Compound & System & Functional & Remark & Result \\
\hline
pristine aluminum (111) substrate & surface Al atom (bonded to 6 Al, and to Cl of the adsorbate; 0.3 Å above the adsorbate-free surface's top heavy atom) beside the adsorbed product of the step TaCl5 → TaCl4* + Cl*, 0.91 nm⁻² coverage & RPBE ΔSCF on r2SCAN+rVV10 geometries & its lab check passed, but had no case like this; the product may have lower forms & Al 2p3/2 binding energy (referenced to the Fermi level, calibrated to one measured line) 73.05 eV; XPS chemical shift of Al 2p3/2 from the substrate component 0.40 eV \\
2×1-reconstructed Si(100) slab with both atoms of every dimer singly Br-terminated & Al atom (in CH3AlCl; bonded to C and Cl, and to Br of the surface) of reacted AlMe2Cl (split into CH3AlBrCl (with Br from the slab, with no bond to the surface) and CH3 (on Si)), 0.85 nm⁻² coverage & HSE06 ΔSCF on r2SCAN+rVV10 geometries & its lab check passed, but had no case like this; its calibration, in a metal, may not carry over; other products may be lower & Al 2p3/2 BE (vs. E$_{vac}$ of the adsorbate-free surface, one-point calibration to experiment) 79.57 eV \\
AlN(0001), with three F for every four top Al atoms & surface Al atom (bonded to 3 N, and to O of the adsorbate; 1.9 Å below the adsorbate-free surface's top heavy atom; one of 2 alike) beside intact adsorbed acetic acid, coverage 1.00 per nm² & PBEsol ΔSCF on r2SCAN+rVV10 geometries & its lab check passed, but had no case like this; the slab has an unscreened polarization field; the slab's own field lowers the top's lines by roughly 0.55 eV against the substrate's; its calibration, in a metal, may not carry over; a bond of the surface opens & Al 2p3/2 BE (vs. E$_{vac}$ of the adsorbate-free surface, one-point calibration to experiment) 80.28 eV \\